Calculated properties

At the HLE17 level, GaSiO3 (space group P-31m) (+2.25% shear strain between [1-100] and [0001]) shows an effective mass of electrons of 0.42 m_0.